| Compound | Space group | Method | K0 [GPa] |
|---|---|---|---|
| W2MnCr3 | Amm2, orthorhombic | MACE-MPA-0 (machine-learned potential) | 254 |
| Al3As2P | P3m1, trigonal | PBEsol | 77 |